Simulation summary

Q: What does r²SCAN give for Hf at the Σ3 (111)[1-10] symmetric tilt grain boundary in bcc Mo (substituting for Mo 2.9 Å from the boundary plane, one solute atom per 0.69 nm²) (remark: this method missed its lab check)?
A: The E_seg relative to a substitutional site in bulk Mo (negative if bound) is 0.13 eV.